First-principles data

ordered Si0.5Ge0.5 in Pmma was studied in HSEsol, where its calculated min. direct gap equals 1.117 eV. Within HSE06, Ag2Sc2TeSe3 in Fmm2 (on the lattice of Ag2In2TeSe3) is found to have a calculated min. direct gap of 2.081 eV. TiGeO4 in P21/c (-4.5% uniaxial strain along [100]) was studied in SCAN, where its calculated min. direct gap equals 2.155 eV. LaYAl2O6 in R32 was studied in HSE06, where its calculated min. direct gap equals 6.327 eV.